Simulation summary

* (101)-oriented alpha-cristobalite SiO2 with 4.9 Q3 Si-OH surface sites per nm², band of the symmetric Ga-O stretch of OH bonded to Ga (mixed with the Ga-O stretch of O bonded to Ga and Si; one mode per cell) at the reacting site before the step Ga-O-H* + HfCl4 → Ga-O-HfCl3* + HCl (earlier: GaMe3 binds at O-H and loses Me as CH4, then H2O replaces the grafted group's Me with OH, releasing CH4 (twice)), 1.6 nm² surface cell: r2SCAN+rVV10 mean bond distance of the stretching bonds 1.813 Å, bond-parallel Cartesian force constant k∥ between the two bonded atoms 17.6 eV/Å²